First-principles data

Mo [Im-3m], C-F pair (interstitial C and F off-centre on a vacant Mo site), 108-site supercell, 3.02 Å apart, sharing 2 host neighbours, C beside 6 Mo, F beside 5 Mo
functional: RPBE on rescaled r2SCAN geometries
remark: not checked against measurements; may include binding to the vacancy beside F; the interaction reaches far, so further shells and periodic images may matter
binding energy (positive if they attract): 0.191 eV